According to r²SCAN+rVV10, K$_2$PoCl$_6$ (P2$_1$/c) has a number of 3p electrons per potassium atom in filled states of 6.0, a centroid of the occupied K 3p PDOS (E$_{VBM}$ = 0) of -11.52 eV, a number of 6p electrons per polonium atom in filled states of 2.5, a number of 3p electrons per chlorine atom in filled states of 5.5 and a centroid of the occupied Cl 3p PDOS (E$_{VBM}$ = 0) of -1.46 eV.